hybrid DFT (HSE06) run on Sr₃Sn₂GeF₁₈ [Immm, #71] finished: ρ_calc = 3.112 g cm⁻³, mean nearest-neighbour distance = 1.973 Å, unit-cell parameter a = 6.115 Å, unit-cell edge length b = 8.679 Å, lattice parameter c = 18.40 Å, mean Sn–neighbor distance (6 nearest neighbors) = 1.969 Å
DFT (r2SCAN) run on Ta3Mo3CN5 [P2] finished: E_form = -0.84 eV per atom
MVS run on BaMg₂Si₂ (100) [I4/mmm, #139], 9.2 Å slab finished: near-Fermi-level density of states (DOS, window half-width ≈ 0.2 eV) = 0.276 states/eV per atom
PET-MAD-S 1.6 (machine-learned potential) run on Zr₄AsN₂S [P6̄m2, #187], neutral zirconium-site vacancy (VZr) (site 1 of 2), vs. pure elements, 32 atoms/cell finished: formation enthalpy = 2.12 eV
vdW-DF3-opt1 run on PtAu [Cmmm], (100) surface, 9.7 Å film (remark: doubtful: it includes the strain energy of another functional's geometry) finished: specific surface energy = 2.12 J m⁻²
hybrid DFT (HSE06) run on Cd2OS [Pnma], Zn substituting for Cd (4-fold site), 1 in 16 (remark: doubtful: it includes the strain energy of another functional's geometry) finished: substitution energy E_sub = -0.72 eV
DFT (r2SCAN) run on ThPd₂Ge₂, (100) surface slab, thickness ≈ 8 Å, Ga substituted for the outermost Ge finished: near-Fermi-level density of states (DOS, window half-width ≈ 0.2 eV) = 0.521 states/eV per atom
SG4 run on NbW4S8Se2 [Cm], sheet, 1 layer finished: near-Fermi-level density of states (DOS, window half-width ≈ 0.2 eV) = 0.259 states/eV per atom
hybrid DFT (HSE06) run on Ba2Cu3VS6 [C2/c], Sb substituting for S (4-fold site), 1 in 12 (remark: doubtful: it includes the strain energy of another functional's geometry) finished: substitution energy E_sub = 2.51 eV
PBEsol+U run on pyrochlore lanthanum stannate, lanthanum-site titanium (TiLa), substitution level 1/8 finished: net spin magnetic moment per cell = 1 μB, largest atomic spin magnetic moment = 0.923 μB
DFT-PBEsol run on Au₃Cu₂ (110) [I4/mmm, #139], 4.0 Å slab (remark: doubtful) finished: near-Fermi-level density of states (DOS, window half-width ≈ 0.2 eV) = 0.336 states/eV per atom
DFT (r2SCAN) run on Ta₂Si (ditantalum silicide) [I4/mcm, #140], silicon-site indium (InSi), x_In = 12.5% finished: near-Fermi-level density of states (DOS, window half-width ≈ 0.4 eV) = 0.555 states/eV per atom